With HSE06 hybrid DFT, we obtain for MnAlB [Cmmm, #65] a computed band gap of 0.00 eV.
Calculations on Ba$_{4}$CuAgAu$_{2}$O$_{8}$ [I4/mmm, #139] (P = 10 GPa) with OFR2 yield a computed band gap of 0.00 eV.
With HSE12s+SOC, we obtain for RuSb$_{4}$ [C222$_{1}$, #20] a computed band gap of 0.85 eV.
Calculations on Ag2SiSe3 [Cc] with DD-PBE0 yield a computed band gap of 1.05 eV.